Computed values

the gas-phase dissociative ionization e⁻ + SeH(NEtMe) → Se(NEtMe) + H⁺ + 2 e⁻ was studied in r2SCAN-D4//ωB97X-D3(BJ) (remark: not checked against measurements), where its thermochemical threshold energy at 0 K equals 16.22 eV. Within HSE06//r2SCAN+rVV10, hydroxylated bixbyite In2O3(111), with 3.4 bridging OH per nm², after replacing 0.6 OH per nm² by F (lateral cell area of 1.78 nm²) is found to have a highest occupied level of the slab's upper half (relative to vacuum) of -6.68 eV and a lowest unoccupied level of the slab's upper half (relative to vacuum) of -3.95 eV. Within r2SCAN+rVV10, w-Ga0.75Sc0.25N with mutually compensating cation and nitrogen vacancies (4.17% and 4.17% of the respective sublattices) (0 GPa, Ga34Sc12N46 quasirandom supercell, single configuration, one polar domain) (remark: not checked against measurements) is found to have a piezoelectric constant e33 of 0.82 C/m², a piezoelectric constant e31 of -0.88 C/m², a piezoelectric constant e15 of -0.54 C/m² and a piezoelectric constant e31,f of a clamped film of -1.17 C/m². Sb on Ga's site in ZnInGaO4 (R3m) (ordered model, neutral, 1e20 defects/cm³, 300 K, relaxation-time approximation) was studied in HSE06 (partly with r2SCAN force constants) + T-matrix and Boltzmann transport (remark: the same calculation in r2SCAN missed its lab check; the real, disordered material conducts heat much less well), where its phonon frequency (below which 50% of the heat is carried) equals 1.3 THz and its phonon mean free path (below which 50% of the heat is carried) equals 150 nm. One triplet O2 molecule in densified glassy SiO2 (most stable site in a single supercell, center 2.57 Å from the nearest unperturbed host atom, shortest guest–host distance d(O–O) = 2.79 Å) was studied in r2SCAN on r2SCAN+rVV10 geometries (remark: not checked against measurements; the glass is a bond-switching model; the search can miss sites where the gas takes an electron or reacts), where its solution energy (from the free gas, negative if bound) equals 0.13 eV. CF2O adsorbed on the Ru (0001) facet was studied in rev-vdW-DF2 (remark: this method missed its lab check on binding energies; some starts fell apart, so it may be short-lived), where its harmonic free energy of adsorption at 10 Pa (200 °C) equals 0.38 eV, its harmonic free energy of adsorption at 10 Pa (300 °C) equals 0.64 eV and its harmonic free energy of adsorption at 10 Pa (400 °C) equals 0.90 eV. An O atom (bonded to 2 In and 1 Zn; to 2 In and 2 Zn without the defect; 2.73 Å from the defect) at an O vacancy holding one H (charge -1; as H on metal; the missing O was bonded to 2 In and 2 Zn; nearest metals In at 1.6 Å, In at 1.9 Å, In at 2.5 Å, Zn at 2.5 Å and Zn at 2.8 Å) in amorphous In-Ga-Zn oxide (In:Ga:Zn = 5:1:6) was studied in r²SCAN (remark: such values missed their lab check; a learned potential made the glass; it may ionize in a larger cell; metals trap two of the electrons, and in HSE06 such forms are almost never as stable as charge +1; includes a lasting rearrangement of the glass), where its quadrupole coupling C_Q of ¹⁷O equals 2.52 MHz and its field-gradient asymmetry η equals 0.40. Within optB88-vdW//rev-vdW-DF2, dissociation of adsorbed cyclo[CH2CH2CH2CHCH] into cyclo[CH2CH2CHCHCH]* and H* on Al/Sc-terminated Al3Sc(111) (remark: not checked against measurements) is found to have a reaction energy (each species adsorbed separately) of 0.15 eV. Co at the Σ27 (115)[1-10] symmetric tilt grain boundary in fcc Cu (one solute atom per 1.00 nm²) was studied in GGA-PBEsol (remark: the same calculation in r2SCAN missed its lab check), where its segregation energy from a substitutional site in bulk Cu (negative if bound) (most stable site) equals 0.10 eV. Within HSE06 ΔSCF on r2SCAN+rVV10 geometries, an N atom (bonded to H and 2 C, and to Si of the surface; donating an H bond to N) of intact adsorbed HNMe2 on clean β-Si3N4(0001) surface (adsorbed at a surface density of 0.67 × 10¹⁴ per cm²) (remark: not checked against measurements; the surface is metastable, as it has a lower form) is found to have a core-level N 1s binding-energy shift (relative to N bonded to H and 2 C in gaseous HNMe2) of 1.44 eV. the reaction Ni(Cp)* → Ni* + (Cp)* on Al/Ni-terminated NiAl(110) precovered with 2.4 Ni(Cp) per nm² (simulation cell of 1.64 nm² in the surface plane) was studied in optB88-vdW//rev-vdW-DF2 (remark: this method puts whole depositions too far uphill), where its reaction energy (each species adsorbed separately) equals 0.87 eV. Within r2SCAN+rVV10, Hf_Al at the 180° domain wall parallel to (10-10) in hexagonal wurtzite AlN (zigzag wall with the IDB* structure, biaxial strain ⊥ c = +2%, q = +1, wall area 93 Å²/defect) (remark: not checked against measurements; uncorrected for its images' field, which can attract the wall) is found to have a binding energy to the wall (positive if they attract) of 0.067 eV and a size of its energy difference between the two domains of 0.000 eV. an isolated pair of neutral Li and Rh atoms (lowest electronic state found, relative to the separate atoms) was studied in scalar-relativistic Hartree-Fock (remark: not checked against measurements), where its interaction energy (1.4 Å apart) equals 5.261 eV, its interaction energy (1.5 Å apart) equals 3.825 eV, its interaction energy (1.6 Å apart) equals 2.795 eV, its interaction energy (1.8 Å apart) equals 1.381 eV and its interaction energy (2 Å apart) equals 0.517 eV. gaseous SbOBr3 (name: tribromooxoantimony) was studied in ωB97X-D3(BJ), where its Sb-O distance equals 1.786 Å, its Sb-Br distance (center to ligand) equals 2.426 Å, its Br-Sb-Br angle equals 102 degrees and its Br-Sb-O angle equals 116 degrees. a single Pt_Al defect in the first atomic layer of RhAl(110) (Al/Rh termination) was studied in RPBE on rescaled rev-vdW-DF2 geometries (remark: the same calculation in rev-vdW-DF2 missed its lab check on pure metals), where its substitution energy (Pt taken from solid Pt, Al returned to solid Al) equals 1.69 eV and its segregation energy (from the like site 4.3 Å deep, negative if this site is favored) equals -0.90 eV. Within HSE, Ga on Mo's site in 2H-MoSe2 (P63/mmc) (remark: not checked against measurements) is found to have a transition level above valence band (0/-1) of 0.53 eV, a transition level below conduction band (0/-1) of 0.89 eV, a transition level above valence band (-1/-2) of 0.98 eV and a transition level below conduction band (-1/-2) of 0.44 eV. Within one-shot HSE06 on r2SCAN+rVV10 orbitals and geometries, a freestanding ZrO2 membrane with (111) faces and 2 cation layers, derived from the monoclinic P21/c polymorph (clean slab) (remark: not checked against measurements; the k-mesh can miss a band edge) is found to have an ionisation energy (mean of both faces) of 7.83 eV, an electron affinity (mean of both faces) of 2.25 eV and a calculated band gap (counting any surface states) of 5.58 eV. Within DD-r2SCAN, tantalum on a lattice site in c-silicon (global-minimum configuration found for each charge state) is found to have a transition level above valence band (+1/0) of 0.29 eV, a pressure coefficient of the transition level's height above the valence band (+1/0) of 56 meV/GPa and a pressure coefficient of the transition level's depth below the conduction band (+1/0) of -73 meV/GPa. Experiment gives Si (Fd-3m) a defect level above the valence band of 0.58 eV (for Ta, donor). The reaction Ru(C6H6)(chd) → C12H13Ru* + H* (by C-H scission; Ru(C6H6)(chd) = (benzene)(1,3-cyclohexadiene)ruthenium) on clean W(110) surface (lateral cell area 1.13 nm², under 10 Pa of gas) was studied in transition-state theory on r2SCAN+rVV10 (remark: this method missed its lab check on sticking probabilities; crowded by its periodic images; the adsorbed molecule has a nearly broken bond), where its Arrhenius activation energy of the reaction from the adsorbed state (250 °C) equals 1.06 eV, its log10 of the prefactor of the reaction from the adsorbed state in s⁻¹ (250 °C) equals 13.0 and its log10 of the rate constant of the reaction from the adsorbed state in s⁻¹ (250 °C) equals 2.8. Within one-shot HSE06 on r2SCAN+rVV10 orbitals and geometries, a free-standing (001) slab of polar orthorhombic (Pca21) Hf0.5Zr0.5O2 with 6 cation layers (polar axis c, Hf and Zr in alternate planes, 1×2 cell, with 2 × (OH⁻ added on the positive face and H⁺ added on the negative face), doped with 2 N for O and 1 O vacancy per 53 Å² cell, dopants in the outermost cation layer at the polarization's positive face) (remark: not checked against measurements; includes a lasting rearrangement of the host; sensitive to the arrangement of H; the k-mesh can miss a band edge) is found to have an ionisation energy (polarization's positive face) of 7.54 eV, an ionisation energy (polarization's negative face) of 6.22 eV, an electron affinity (polarization's positive face) of 2.72 eV, an electron affinity (polarization's negative face) of 1.40 eV and a calculated band gap (counting any surface states) of 4.82 eV. One Kr atom in OSG network (SiCOH) of composition Si32C16O48H32 whose bridging units are 25% CH2 (static geometry at the minimum-energy site of one simulation cell, centre 3.37 Å from the closest atom of the guest-free glass, closest contact Kr···H = 3.39 Å) was studied in r2SCAN+rVV10 (remark: the glass is a bond-switching model), where its Bader charge of Kr equals 0.00 e, its largest displacement of an atom of the glass equals 0.02 Å and its strain energy of the glass equals 0.00 eV. SiHN(CH3)2 adsorbed on Si-terminated PtSi(011) (axes b < a < c) was studied in optB88-vdW//rev-vdW-DF2 (remark: the same calculation in rev-vdW-DF2 missed its lab check), where its formation energy (against CH4(g), NH3(g), SiH4(g) and H2(g)) equals 0.16 eV. Within r2SCAN+rVV10 on rescaled rev-vdW-DF2 geometries, N in place of one Si atom 1.9 Å below the Si-terminated NbSi2(10-12) surface (N relaxes off the site) (remark: the same calculation in rev-vdW-DF2 missed its lab check on pure metals) is found to have a substitution energy (N taken from gaseous NH3 minus 3/2 H2, Si returned to solid Si) of 2.14 eV and a segregation energy (from the like site 4.1 Å deep, negative if this site is favored) of -1.10 eV. Within r²SCAN, an O atom (bonded to 2 In and 2 Zn; 2.62 Å from the defect) at interstitial H (charge +1; as a hydroxyl; nearest metals In at 2.6 Å, Zn at 2.7 Å, In at 2.7 Å, Ga at 2.7 Å and In at 2.8 Å) in a-In–Ga–Zn–O with cation ratio In:Ga:Zn = 3:1:1 (remark: not checked against measurements; a learned potential made the glass; without the cell's charged background, about 0.2 eV higher per unit of positive charge; with the core hole its sign may differ) is found to have an initial-state O 1s binding-energy shift (relative to its element's mean in the defect-free film) of 0.55 eV and an initial-state O 1s binding-energy shift (relative to the same atom without the defect) of 0.01 eV. Within RPBE//rev-vdW-DF2, the reaction Co(CH2CHCH2)(CO)3(g) + SiH3CH3(g) → CoSi(s) + C2H4(g) + C2H2(g) + 3 CO(g) + 5/2 H2(g) (remark: this method missed its lab check, putting depositions too far uphill) is found to have an electronic reaction energy of 4.07 eV, a reaction free energy with each gas at 1 bar (200 °C) of 0.08 eV, a reaction free energy with each gas at 1 bar (300 °C) of -0.64 eV and a reaction free energy with each gas at 1 bar (400 °C) of -1.36 eV. Chlorine on a lattice site in diamond (carbon) (charge 0, spin 3/2, about C2v symmetry, nucleus: C with 4 C at 1.52 to 1.55 Å, 2.3 Å from the atom with the most spin, mean of 2 alike) was studied in r2SCAN on HSE06 geometries (remark: the ground state is unsure; in a test radical the isotropic part was over 25% off the all-electron value), where its isotropic ¹³C hyperfine coupling a equals 9.90 MHz and its axial ¹³C hyperfine coupling b (A∥ = a + 2b) equals 0.78 MHz. Within rev-vdW-DF2//r2SCAN+rVV10, the reaction Sc* + 3 F* + 3 CH4(g) → Sc vacancy + Sc(CH3)3(g) + 3 HF(g) at a top Sc atom (originally bonded to 6 F) on ScF3(100) (6-fold coordinated site) (lateral cell area of 1.62 nm²) (remark: r2SCAN+rVV10 missed its lab check on which materials etch; includes a rearrangement of the surface; the vacancy's form may be peculiar to r2SCAN+rVV10) is found to have an overall reaction energy per atom removed of 12.35 eV. Within RPBE ΔSCF on r2SCAN+rVV10 geometries, a Cr atom (in C4CrO4; bonded to 4 C, and to 3 Ir of the surface) of reacted Cr(CO)6 (split into C4CrO4 (on Ir) and 2 × CO (on Ir)) on clean Ir(111) surface (adsorbed at a surface density of 0.98 × 10¹⁴ per cm²) (remark: not checked against measurements; other products may be lower; less sure for a transition metal in a compound) is found to have a core-level Cr 2p3/2 binding-energy shift (relative to Cr bonded to 6 C in gaseous Cr(CO)6, after adding the adsorbate-free surface's work function) of -2.40 eV. the reaction BBB* → B2* + B* on Al-terminated θ-CuAl2(001) was studied in rev-vdW-DF2 (remark: not checked against measurements), where its reaction energy (each species adsorbed separately) equals 0.21 eV. Manganese diffusing by the vacancy mechanism in hafnium nitride (HfN) (Fm-3m) (replacing nitrogen, with a nitrogen-site vacancy as its partner) was studied in PBEsol on r2SCAN geometries (remark: the same calculation in r2SCAN missed its lab check), where its activation energy of diffusion at a fixed vacancy concentration equals 2.32 eV. SiHF(ads) → SiH(ads) + F(ads) on Si-terminated C54-phase TiSi2(111) was studied in optB88-vdW//rev-vdW-DF2 (remark: not checked against measurements), where its reaction energy (each species adsorbed separately) equals 0.34 eV. Within harmonic transition-state theory on r2SCAN+rVV10//rev-vdW-DF2, the reaction Al(CH3)2(Cp)* → Al(CH3)(Cp)* + CH3* on Al-terminated Al3Ti(110) (remark: the same calculation in rev-vdW-DF2 missed its lab check on barriers; no saddle was found on the path; a reactant or product has no intact minimum) is found to have a log10 of the backward rate constant in s⁻¹ (300 °C, per site at unit coverages) of 11.9.